Computed values

r2SCAN, at 300 K with vibrations gives LiNbO3-type PbZnO₃ a volume at 300 K with vibrations by r2SCAN of 12.37 Å³ per atom.

r2SCAN, at 300 K with vibrations predicts that orthorhombic SrHfO₃ (space group Pnma) has a volume at 300 K with vibrations by r2SCAN of 13.79 Å³ per atom.

r2SCAN, at 300 K with vibrations gives Co2 Si2 Y1 (space group I4/mmm) a volume at 300 K with vibrations by r2SCAN of 14.57 Å³ per atom.

r2SCAN, at 300 K with vibrations predicts that Cu1 Nb1 Si1 (space group P4/nmm) has a volume at 300 K with vibrations by r2SCAN of 14.06 Å³ per atom.